Computed values

ordered Mg0.5Zn0.5Te [P-4m2]; r²SCAN+rVV10 and r²SCAN (remark: signs depend on the cell's orientation); piezoelectric stress coefficient (e15) -0.06 C/m²; piezoelectric stress coefficient (e31) -0.04 C/m²
Be3Mn4Ge3O12S [P-43n]; r²SCAN+U and HSE06 (remark: signs depend on the cell's orientation); piezoelectric stress coefficient (e14) 0.11 C/m²
Ca2MgAsP [Cmc21]; r²SCAN (remark: signs depend on the cell's orientation); piezoelectric stress coefficient (e15) 0.07 C/m²; piezoelectric stress coefficient (e24) -0.23 C/m²; piezoelectric stress coefficient (e31) 0.21 C/m²; piezoelectric stress coefficient (e32) -0.32 C/m²; piezoelectric stress coefficient (e33) 0.25 C/m²
BaInGaF6 [P3m1]; r²SCAN (remark: signs depend on the cell's orientation); piezoelectric stress coefficient (e15) -0.05 C/m²; piezoelectric stress coefficient (e22) -0.95 C/m²; piezoelectric stress coefficient (e31) 0.91 C/m²; piezoelectric stress coefficient (e33) 1.55 C/m²
KLaSiS4 [P21]; r²SCAN+rVV10 and r²SCAN (remark: signs depend on the cell's orientation); piezoelectric stress coefficient (e34) -0.04 C/m²; piezoelectric stress coefficient (e36) 0.04 C/m²
GaS [R3m]; r²SCAN+rVV10 and r²SCAN (remark: signs depend on the cell's orientation); piezoelectric stress coefficient (e15) 0.03 C/m²; piezoelectric stress coefficient (e22) -0.15 C/m²; piezoelectric stress coefficient (e31) 0.01 C/m²; piezoelectric stress coefficient (e33) 0.02 C/m²
ZnGeAsP [Cc]; r²SCAN (remark: signs depend on the cell's orientation); piezoelectric stress coefficient (e11) -0.08 C/m²; piezoelectric stress coefficient (e12) -0.03 C/m²; piezoelectric stress coefficient (e13) -0.04 C/m²; piezoelectric stress coefficient (e15) 0.07 C/m²; piezoelectric stress coefficient (e24) -0.07 C/m²; piezoelectric stress coefficient (e26) 0.03 C/m²
GaAl3N4 [Pm]; r²SCAN (remark: signs depend on the cell's orientation); piezoelectric stress coefficient (e11) 1.24 C/m²; piezoelectric stress coefficient (e12) -0.55 C/m²; piezoelectric stress coefficient (e13) -0.53 C/m²; piezoelectric stress coefficient (e15) 0.00 C/m²; piezoelectric stress coefficient (e24) -0.01 C/m²; piezoelectric stress coefficient (e26) -0.32 C/m²
YBO2Se [Cmc21]; r²SCAN (remark: signs depend on the cell's orientation); piezoelectric stress coefficient (e15) 0.00 C/m²; piezoelectric stress coefficient (e24) 0.02 C/m²; piezoelectric stress coefficient (e31) 0.04 C/m²; piezoelectric stress coefficient (e32) -0.04 C/m²; piezoelectric stress coefficient (e33) -0.15 C/m²
FeTaMoO6 [P42nm]; r²SCAN+U and HSE06 (remark: signs depend on the cell's orientation); piezoelectric stress coefficient (e15) 0.91 C/m²; piezoelectric stress coefficient (e31) -0.51 C/m²; piezoelectric stress coefficient (e33) 0.58 C/m²
ZnIn2Te4 [P-42m]; r²SCAN+rVV10 and r²SCAN (remark: signs depend on the cell's orientation); piezoelectric stress coefficient (e14) 0.15 C/m²; piezoelectric stress coefficient (e36) 0.17 C/m²
Zn3Se2S [Cc]; r²SCAN (remark: signs depend on the cell's orientation); piezoelectric stress coefficient (e31) 0.03 C/m²; piezoelectric stress coefficient (e32) 0.02 C/m²; piezoelectric stress coefficient (e33) -0.05 C/m²; piezoelectric stress coefficient (e35) 0.00 C/m²
CuAlCr4Se8 [F-43m]; r²SCAN and HSE06 (remark: signs depend on the cell's orientation); piezoelectric stress coefficient (e14) -0.01 C/m²
Dy3NiGaS7 [P63]; r²SCAN and HSE06 (remark: signs depend on the cell's orientation); piezoelectric stress coefficient (e14) 0.01 C/m²; piezoelectric stress coefficient (e15) 0.15 C/m²; piezoelectric stress coefficient (e31) 0.01 C/m²; piezoelectric stress coefficient (e33) -0.90 C/m²
PtScTaO6 [P42nm]; r²SCAN (remark: signs depend on the cell's orientation); piezoelectric stress coefficient (e15) -0.38 C/m²; piezoelectric stress coefficient (e31) -0.57 C/m²; piezoelectric stress coefficient (e33) 0.05 C/m²
RuGe4P4 [P1]; r²SCAN (remark: signs depend on the cell's orientation); piezoelectric stress coefficient (e21) 0.03 C/m²; piezoelectric stress coefficient (e22) 0.19 C/m²; piezoelectric stress coefficient (e23) 0.08 C/m²; piezoelectric stress coefficient (e24) 0.02 C/m²; piezoelectric stress coefficient (e25) 0.04 C/m²; piezoelectric stress coefficient (e26) 0.07 C/m²
ordered Mg0.5Hg0.5S [R3m]; r²SCAN (remark: signs depend on the cell's orientation); piezoelectric stress coefficient (e15) 0.20 C/m²; piezoelectric stress coefficient (e22) 0.42 C/m²; piezoelectric stress coefficient (e31) 0.22 C/m²; piezoelectric stress coefficient (e33) -0.47 C/m²
KSe3 [C2]; r²SCAN+rVV10 and r²SCAN (remark: signs depend on the cell's orientation); piezoelectric stress coefficient (e14) 0.11 C/m²; piezoelectric stress coefficient (e16) -0.04 C/m²; piezoelectric stress coefficient (e21) -0.14 C/m²; piezoelectric stress coefficient (e22) 0.29 C/m²; piezoelectric stress coefficient (e23) 0.36 C/m²; piezoelectric stress coefficient (e25) -0.05 C/m²
CuNiV4O12 [C2]; r²SCAN+U and HSE06 (remark: signs depend on the cell's orientation); piezoelectric stress coefficient (e14) -0.03 C/m²; piezoelectric stress coefficient (e16) 0.00 C/m²; piezoelectric stress coefficient (e21) -0.02 C/m²; piezoelectric stress coefficient (e22) 0.09 C/m²; piezoelectric stress coefficient (e23) 0.05 C/m²; piezoelectric stress coefficient (e25) -0.03 C/m²
La2TeO6 [P212121]; r²SCAN (remark: signs depend on the cell's orientation); piezoelectric stress coefficient (e14) 0.06 C/m²; piezoelectric stress coefficient (e25) 0.33 C/m²; piezoelectric stress coefficient (e36) 0.07 C/m²
NiFeV4O12 [C2]; r²SCAN+U and HSE06 (remark: signs depend on the cell's orientation); piezoelectric stress coefficient (e34) -0.11 C/m²; piezoelectric stress coefficient (e36) 0.19 C/m²
clinohedrite (CaZnSiO4·H2O); r²SCAN (remark: signs depend on the cell's orientation); piezoelectric stress coefficient (e11) -0.46 C/m²; piezoelectric stress coefficient (e12) 0.00 C/m²; piezoelectric stress coefficient (e13) -0.21 C/m²; piezoelectric stress coefficient (e15) 0.01 C/m²; piezoelectric stress coefficient (e24) -0.10 C/m²; piezoelectric stress coefficient (e26) 0.03 C/m²
CdInPSe [R3m]; r²SCAN+rVV10 and r²SCAN (remark: signs depend on the cell's orientation); piezoelectric stress coefficient (e15) -0.07 C/m²; piezoelectric stress coefficient (e22) -0.10 C/m²; piezoelectric stress coefficient (e31) -0.09 C/m²; piezoelectric stress coefficient (e33) 0.17 C/m²
BaSnS2 [Pm]; r²SCAN+rVV10 and r²SCAN (remark: signs depend on the cell's orientation); piezoelectric stress coefficient (e31) -0.16 C/m²; piezoelectric stress coefficient (e32) 0.02 C/m²; piezoelectric stress coefficient (e33) -0.09 C/m²; piezoelectric stress coefficient (e35) -0.26 C/m²